DFT results

Q: What does r²SCAN+rVV10 give for PdSeO3 (palladium selenite) [P2_1/m]?
A: The lowest optical phonon frequency at Γ is 102 1/cm and the top of the phonon spectrum at Γ with the LO–TO correction applied is 806 1/cm.

Task: estimate the r²SCAN+rVV10 result for matlockite lead chlorofluoride.
Answer: lowest optical phonon frequency at Γ 48 1/cm, top of the phonon spectrum at Γ with the LO–TO correction applied 359 1/cm and minimum principal static dielectric constant εs,min 22.79

Task: estimate the r²SCAN+rVV10 result for Tl2SnAs2Se6 [P-3].
Answer: lowest optical phonon frequency at Γ 30 1/cm and highest vibrational frequency 281 1/cm

Task: estimate the r²SCAN+rVV10 result for PbInCl3 [R3c].
Answer: lowest optical phonon frequency at Γ 37 1/cm, top of the phonon spectrum at Γ with the LO–TO correction applied 237 1/cm and mean polar phonon frequency 68 1/cm

Q: What does r²SCAN+rVV10 give for PbCdGeS4 [I-4]?
A: The lowest optical phonon frequency at Γ is 23 1/cm and the top of the phonon spectrum at Γ with the LO–TO correction applied is 415 1/cm.

Task: estimate the r²SCAN+rVV10 result for InTeCl (indium telluride chloride) [C2/m].
Answer: lowest optical phonon frequency at Γ 40 1/cm and top of the phonon spectrum at Γ with the LO–TO correction applied 311 1/cm

Task: estimate the r²SCAN+rVV10 result for BaCuBr3 [Cc].
Answer: lowest optical phonon frequency at Γ 35 1/cm, top of the phonon spectrum at Γ with the LO–TO correction applied 241 1/cm and mean polar phonon frequency 77 1/cm

Q: What does r²SCAN+rVV10 give for KNaNb2O6 (potassium sodium niobate) [R3]?
A: The lowest optical phonon frequency at Γ is 70 1/cm and the top of the phonon spectrum at Γ with the LO–TO correction applied is 927 1/cm.

Task: estimate the r²SCAN+rVV10 result for Y2Cl3 (yttrium sesquichloride) [C2/m].
Answer: lowest optical phonon frequency at Γ 88 1/cm and top of the phonon spectrum at Γ with the LO–TO correction applied 269 1/cm

Task: estimate the r²SCAN+rVV10 result for stibnite (Sb2S3) [Pnma].
Answer: lowest optical phonon frequency at Γ -17 1/cm and top of the phonon spectrum at Γ with the LO–TO correction applied 335 1/cm

Task: estimate the r²SCAN+rVV10 result for NaSrSb [Pnma].
Answer: lowest optical phonon frequency at Γ 55 1/cm and top of the phonon spectrum at Γ with the LO–TO correction applied 200 1/cm

Q: What does r²SCAN+D4 give for LiP (lithium monophosphide) [P3_221]?
A: The lowest optical phonon frequency at Γ is -115 1/cm and the top of the phonon spectrum at Γ with the LO–TO correction applied is 452 1/cm.

Task: estimate the r²SCAN+rVV10 result for NaPF6 (sodium hexafluorophosphate) [R-3].
Answer: lowest optical phonon frequency at Γ -17 1/cm and top of the phonon spectrum at Γ with the LO–TO correction applied 915 1/cm

Task: estimate the r²SCAN+rVV10 result for Na2LiPO4 [I-4].
Answer: lowest optical phonon frequency at Γ 90 1/cm and top of the phonon spectrum at Γ with the LO–TO correction applied 1111 1/cm

Task: estimate the r²SCAN+rVV10 result for KLiBe2F6 [P1].
Answer: lowest optical phonon frequency at Γ 54 1/cm and top of the phonon spectrum at Γ with the LO–TO correction applied 1023 1/cm

Q: What does r²SCAN+rVV10 give for KBrF4 (potassium tetrafluorobromate) [I4/mcm]?
A: The lowest optical phonon frequency at Γ is 74 1/cm and the top of the phonon spectrum at Γ with the LO–TO correction applied is 586 1/cm.

Q: What does r²SCAN+rVV10 give for Li2MoO3S [Pmn21]?
A: The lowest optical phonon frequency at Γ is 62 1/cm and the top of the phonon spectrum at Γ with the LO–TO correction applied is 924 1/cm.

Task: estimate the r²SCAN+rVV10 result for ZnIn2SnTe4 [P3m1].
Answer: lowest optical phonon frequency at Γ 26 1/cm and top of the phonon spectrum at Γ with the LO–TO correction applied 202 1/cm

Task: estimate the r²SCAN+rVV10 result for SbCl2F [P-1].
Answer: lowest optical phonon frequency at Γ 68 1/cm, top of the phonon spectrum at Γ with the LO–TO correction applied 541 1/cm and mean polar phonon frequency 107 1/cm

Task: estimate the r²SCAN+rVV10 result for GeSbSe2Br [R3m].
Answer: lowest optical phonon frequency at Γ 35 1/cm, top of the phonon spectrum at Γ with the LO–TO correction applied 230 1/cm and mean polar phonon frequency 57 1/cm

Q: What does r²SCAN+rVV10 give for Pb(SCN)2 (lead thiocyanate) [C2/c]?
A: The lowest optical phonon frequency at Γ is 31 1/cm and the top of the phonon spectrum at Γ with the LO–TO correction applied is 2108 1/cm.

Q: What does r²SCAN+rVV10 give for KSnSb [P63mc]?
A: The lowest optical phonon frequency at Γ is 35 1/cm and the top of the phonon spectrum at Γ with the LO–TO correction applied is 182 1/cm.

Task: estimate the r²SCAN+rVV10 result for P2SeS2 [C2].
Answer: lowest optical phonon frequency at Γ 48 1/cm and top of the phonon spectrum at Γ with the LO–TO correction applied 487 1/cm

Task: estimate the r²SCAN+rVV10 result for CaPbCl4 [P4/mmm].
Answer: lowest optical phonon frequency at Γ 45 1/cm, top of the phonon spectrum at Γ with the LO–TO correction applied 256 1/cm and mean polar phonon frequency 87 1/cm